Simulation summary

1. C2H12FN6O3P (Cm, #8): r2SCAN+rVV10 mean atomic volume 9.4 Å3/atom